DFT results

When the initial uptake of SnCl4 with no inhibitor on Si(100)-(2×1), with one Cl on each dimer atom versus amorphous SiO2 with 4.1 OH per nm² (precursor at 10 Pa) is calculated with transition-state theory on HSE06-D3(BJ)//r2SCAN+rVV10 (no better than guessing on published processes) (remark: r2SCAN+rVV10 missed its lab check on sticking probabilities; first steps on ideal surfaces, not a film's selectivity; one patch of a glass that a learned potential made; the limits are for a further step that takes 1 s or no time; the slab has a lower form; this approach missed its lab check on selectivity; uptake on Cl-terminated Si may be too low; uptake on SiO2 may be too low), the lower limit of the log10 uptake rate ratio (Cl-terminated Si/SiO2) at 250 °C is -24.1, the lower limit of the log10 uptake rate ratio (Cl-terminated Si/SiO2) at 400 °C is -21.4, the lower limit of the log10 uptake rate ratio (Cl-terminated Si/SiO2) at 550 °C is -19.7, the upper limit of the log10 uptake rate ratio, Cl-terminated Si vs. SiO2, at 250 °C is -19.3, the upper limit of the log10 uptake rate ratio, Cl-terminated Si vs. SiO2, at 400 °C is -14.7 and the upper limit of the log10 uptake rate ratio, Cl-terminated Si vs. SiO2, at 550 °C is -11.9.